- bare Rh(111) slab, intact adsorbed H2S, adsorbed at a surface density of 1.01 × 10¹⁴ per cm²: r2SCAN on r2SCAN+rVV10 geometries (remark: at best metastable, as a reacted form is lower) work function Φ of the adsorbate/substrate system 4.38 eV